* AuMgRbSe2 [P2/c]: r2SCAN meta-GGA avg. NN distance at the Rb site (12 neighbors) 3.828 Å
* F6OsRb [R-3m]: HSE06 hybrid DFT (remark: doubtful: two programs disagree under PBEsol) avg. NN distance at the Rb site (12 neighbors) 3.127 Å
* AuF6Rb [R-3m]: r2SCAN meta-GGA (remark: doubtful: two programs disagree under PBEsol) avg. NN distance at the Rb site (12 neighbors) 3.003 Å